1. interstitial H2O (molecular or as 2 OH) in low-density amorphous InGaZnO<sub>4</sub> (ρ = 5.53 g/cm³), at a site beside a void where it rests at charge 0 as two hydroxyls, with O bonded to Zn at 1.96 Å, Zn at 2.00 Å, Zn at 2.02 Å, and O bonded to Zn at 2.00 Å, In at 2.11 Å: HSE06 (remark: a learned potential made the glass; not checked against measurements, and a related check on crystals missed; one site in one model; includes a lasting rearrangement of the glass) total energy of the two-hydroxyl configuration minus that of the molecular configuration -1.16 eV
2. one H₂O impurity, intact or dissociated to a hydroxyl pair, in a-In-Zn-O (In:Zn = 1:3), mean over sites beside voids: HSE06 (relaxed in HSE06) (remark: a learned potential made the glass; not checked against measurements, and a related check on crystals missed; the sites that gave a value needn't be typical) total energy of the two-hydroxyl configuration minus that of the molecular configuration -0.51 eV
3. one H₂O impurity, intact or dissociated to a hydroxyl pair, in a-In-Ga-O (In:Ga = 3:1), at a site beside a void where it rests at charge 0 as two hydroxyls, with O bonded to Ga at 2.17 Å, In at 2.21 Å, In at 2.29 Å, and O bonded to In at 2.16 Å, In at 2.19 Å, In at 2.35 Å: HSE06 (remark: a learned potential made the glass; not checked against measurements, and a related check on crystals missed; one site in one model) total energy of the two-hydroxyl configuration minus that of the molecular configuration -1.21 eV